Computed values

As measured, PtSi (Pnma) has a work function of 5.4 eV (300 K).
Q: What does DFT (PBEsol) give for the (001) surface of orthorhombic PtSi (Pnma) (11.8 Å film)?
A: The work function is 4.77 eV.

Q: What does DFT (PBEsol) give for the (1 0 0) facet of PtCoGeSi (Pmn2_1) (7.0 Å thick layer)?
A: The work function is 4.81 eV.